Computed values

formula & symmetry & case & theory & remark & E$_{surf}$ [J m⁻²] \\
\hline
Hf3NbC2Si2 & P3m1 & (11-20) surface, 8.0 Å film & PBEsol & - & 2.46 \\
Rh$_3$Si & I4/mcm & (101) facet, 10.8 Å thick film & LDA & doubtful: it includes the strain energy of another functional's geometry & 2.38 \\